Calculated properties

* Rb2Po3 in Cc, neutral missing Po atom (V(Po)) (site 1 of 3), 30-atom cell: r2SCAN calculated maximum gap around the Fermi energy 0.433 eV, calculated ε(lowest unoccupied) − ε(highest occupied) 0.433 eV
* Y2ZnGa3 in P3m1, (11-20) surface, 6.5 Å film: r2SCAN (remark: doubtful) density of states within about 0.2 eV of the Fermi energy 0.567 states/eV per atom